| formula | symmetry | case | method | remark | result |
|---|---|---|---|---|---|
| Mg2Ir2Al | Immm | (010) surface, 5.6 Å film | r2SCAN meta-GGA | doubtful | N(E) within ~0.2 eV of E_F 0.333 states/eV per atom |
| InAg₃Au | R3m, #160 | - | HSE06 hybrid DFT | - | N(E) within ~0.2 eV of E_F 0.285 states/eV per atom |
| Ga₂V₂Nb(001) surface | C2/m, #12 | slab thickness = 4.8 Å | GGA-PBEsol | - | N(E) within ~0.2 eV of E_F 1.005 states/eV per atom; spin polarization near E_F 53.89 %; maximum atom-resolved spin moment 1.776 μ_B |
| LaNiRuGe2 | I-4m2 | (100) surface, 10.2 Å film | HISS | - | N(E) within ~0.2 eV of E_F 0.253 states/eV per atom |
| In₂AuLa₃Mg₃(101̄0) surface | P6̄2m, #189 | slab thickness = 13.3 Å | HSE03 | - | N(E) within ~0.2 eV of E_F 0.926 states/eV per atom |
| Cu6InSn | P-6m2 | - | GGA-PBEsol | - | N(E) within ~0.2 eV of E_F 0.308 states/eV per atom; VRH shear modulus G 42.57 GPa; polycrystalline Young's modulus (Hill) 114.9 GPa; C11 161.9 GPa; C12 98.76 GPa; C13 104.8 GPa |
| Mo₂V | I4/mmm, #139 | - | GGA-PBEsol | - | N(E) within ~0.2 eV of E_F 0.521 states/eV per atom; ⟨v_F⟩ 6.941 10⁵ m/s |
| La₂AsSe | I4₁/amd, #141 | - | GGA-PBEsol | - | N(E) within ~0.2 eV of E_F 0.402 states/eV per atom; VRH shear modulus G 41.29 GPa; polycrystalline Young's modulus (Hill) 104.7 GPa; C11 186.9 GPa; C12 19.91 GPa; C13 20.11 GPa |
| ordered Ta₀.₃₇₅Nb₀.₆₂₅ | P4/mmm, #123 | - | HSE06 hybrid DFT | - | N(E) within ~0.2 eV of E_F 1.218 states/eV per atom |
| Mo₂Ti(101̄0) surface | P3̄m1, #164 | slab thickness = 7.6 Å | DFT-LDA | - | N(E) within ~0.2 eV of E_F 0.936 states/eV per atom |
| CoNbP(101̄0) surface | P6̄2m, #189 | slab thickness = 5.2 Å | r2SCAN meta-GGA | - | N(E) within ~0.2 eV of E_F 1.243 states/eV per atom |
| Ag₂LaSrGe₂(112̄0) surface | P3̄m1, #164 | slab thickness = 6.8 Å | HSE06 hybrid DFT | - | N(E) within ~0.2 eV of E_F 0.554 states/eV per atom |